| Formula | Space group | Method | Computed least direct gap [eV] | Computed band gap with spin-orbit coupling [eV] |
|---|---|---|---|---|
| K2Mg2BiSb | P4mm | HSE06 | 1.45 | 1.00 |